Q: What does DFT-PBEsol give for KInI3 (R3) (remark: doubtful)?
A: The average ε∞ is 8.192 and the orientationally averaged refractive index in the long-wavelength limit is 2.862.

Task: estimate the DFT-PBEsol result for Zn4CdS2Se3 (Imm2) (remark: doubtful).
Answer: average ε∞ 7.007 and orientationally averaged refractive index in the long-wavelength limit 2.647

Task: estimate the DFT-PBEsol result for CsGeH (P21/m) (remark: doubtful).
Answer: average ε∞ 8.498 and orientationally averaged refractive index in the long-wavelength limit 2.915

Q: What does DFT-PBEsol give for KO2I (C2/c) (remark: doubtful)?
A: The average ε∞ is 3.678 and the orientationally averaged refractive index in the long-wavelength limit is 1.918.

Task: estimate the DFT-PBEsol result for AlGaPAs (P3m1) (+3% biaxial strain in the (0001) plane) (remark: doubtful).
Answer: average ε∞ 11.32 and orientationally averaged refractive index in the long-wavelength limit 3.365

Q: What does DFT-PBEsol give for PbPdHf (F-43m) (remark: doubtful)?
A: The average ε∞ is 21.88 and the orientationally averaged refractive index in the long-wavelength limit is 4.677.

Task: estimate the HLE16 result for BScN2 (P-3m1) (remark: doubtful).
Answer: average ε∞ 6.921 and orientationally averaged refractive index in the long-wavelength limit 2.631

Task: estimate the DFT-PBEsol result for Mg4CsPAs2 (P4/mmm) (remark: doubtful).
Answer: average ε∞ 7.501 and orientationally averaged refractive index in the long-wavelength limit 2.739

Q: What does HLE16 give for SnCdK2Br6 (R3)?
A: The average ε∞ is 3.245 and the orientationally averaged refractive index in the long-wavelength limit is 1.801.

In experiments on CdS (P63mc), the electronic permittivity is 5.38 and the refractive index is 2.48 (hexagonal, 6mm, at 630 nm, uniaxial).
Q: What does DFT-PBEsol give for wurtzite CdS (P63mc) (remark: doubtful)?
A: The average ε∞ is 6.285 and the orientationally averaged refractive index in the long-wavelength limit is 2.507.

Q: What does DFT-PBEsol give for GaSbAl4N2P4 (Cm) (remark: doubtful)?
A: The average ε∞ is 10.66 and the orientationally averaged refractive index in the long-wavelength limit is 3.265.

Task: estimate the DFT-PBEsol result for Ag2ClI (P3m1) (+1% uniaxial strain along [11-20]) (remark: doubtful).
Answer: average ε∞ 4.977 and orientationally averaged refractive index in the long-wavelength limit 2.231

Q: What does DFT-PBEsol give for Sc2CaTe4 (I422) (remark: doubtful)?
A: The average ε∞ is 10.70 and the orientationally averaged refractive index in the long-wavelength limit is 3.271.

Q: What does DFT-PBEsol give for CoAgCs2Cl6 (P-3m1) (remark: doubtful)?
A: The average ε∞ is 3.557 and the orientationally averaged refractive index in the long-wavelength limit is 1.886.

Q: What does DFT-PBEsol give for InSc3N4 (Pm-3m) (+2% biaxial strain in the (001) plane) (remark: doubtful)?
A: The average ε∞ is 12.58 and the orientationally averaged refractive index in the long-wavelength limit is 3.547.

Q: What does HLE16 give for HfPbSe3 (Pm-3m) (remark: doubtful)?
A: The average ε∞ is 13.53 and the orientationally averaged refractive index in the long-wavelength limit is 3.678.